Computed values

transition-state theory on r2SCAN+rVV10 gives the reaction N-WCl4* + N2H4 → N-WCl3(NHNH2)* + HCl (co-reactant's ligand exchange; following N-H* + WCl5 → N-WCl4* + HCl; the grafted W is bonded to one N of the surface; one surface proton has also moved) on β-Si₃N₄(0001) with 6.0 surface NH₂ and 6.0 surface NH species per square nanometre (in-plane supercell area 1.50 nm²) (remark: this method missed its lab check on barriers; a lower path may exist; the products lie above the transition state) a log10 of the rate constant of crossing the barrier in s⁻¹ (from the adsorbed state, 400 °C) of 5.4.
transition-state theory on r2SCAN+rVV10 gives the reaction O-H* + TiCp2Me2 → O-Ti(C5H5)2Me* + CH4 (first ligand exchange) on hydroxylated anatase TiO₂(001) with 4.7 terminal OH/nm² (in-plane supercell area 1.28 nm²) (remark: this method missed its lab check on barriers) a log10 of the rate constant of crossing the barrier in s⁻¹ (from the adsorbed state, 100 °C) of 10.5, a log10 of the rate constant of crossing the barrier in s⁻¹ (from the adsorbed state, 200 °C) of 10.9, a log10 of the rate constant of crossing the barrier in s⁻¹ (from the adsorbed state, 300 °C) of 11.2 and a log10 of the rate constant of crossing the barrier in s⁻¹ (from the adsorbed state, 400 °C) of 11.3.